First-principles data

Mg8Cu2AlZn (P422), +1% uniaxial strain along [001] | MS-PBEl | density of states within about 0.4 eV of the Fermi level 0.364 states/eV per atom | energy relative to the unstrained cell 0.355 meV/atom | uniaxial stress, positive in tension 0.851 GPa
Sr<sub>3</sub>HfTi<sub>2</sub>Pt<sub>6</sub> (No. 65) | r²SCAN | density of states within about 0.4 eV of the Fermi level 0.586 states/eV per atom | highest zone-centre vibration of the computed cell 246.5 cm⁻¹ | energy of mixing from SrHfPt2 and SrTiPt2 in the P4/mmm structure 4.502 meV/atom
ordered In<sub>0.25</sub>Ga<sub>0.25</sub>Al<sub>0.5</sub>Sb (No. 12) | PBEsol | density of states within about 0.4 eV of the Fermi level 0.524 states/eV per atom | highest zone-centre vibration of the computed cell 216.1 cm⁻¹
ordered ReS₀.₇₅Se₁.₂₅ (P3m1, trigonal) | LDA | density of states within about 0.4 eV of the Fermi level 0.672 states/eV per atom
Ti<sub>2</sub>RhAl<sub>8</sub> (No. 123) | PBEsol+SOC | density of states within about 0.4 eV of the Fermi level 0.462 states/eV per atom
ordered In<sub>0.5</sub>Ga<sub>0.5</sub>AlBSb<sub>3</sub> (No. 8) | PBEsol | density of states within about 0.4 eV of the Fermi level 0.096 states/eV per atom | shear modulus (Hill average) 31.24 GPa | Young's modulus (Hill average) 79.60 GPa | highest zone-centre vibration of the computed cell 535.9 cm⁻¹ | energy of mixing from InAlBSb3 and GaAlBSb3 in the P3m1 structure 4.298 meV/atom | Poisson's ratio (Hill average) 0.274
In<sub>3</sub>GaNP<sub>2</sub>As (No. 6) | PBEsol | density of states within about 0.4 eV of the Fermi level 0.047 states/eV per atom | highest zone-centre vibration of the computed cell 531.0 cm⁻¹ | energy of mixing from In4NP2As and Ga4NP2As in the Pmm2 structure 0.268 meV/atom
WMoAgAl<sub>9</sub> (No. 149) | MS0 | density of states within about 0.4 eV of the Fermi level 0.425 states/eV per atom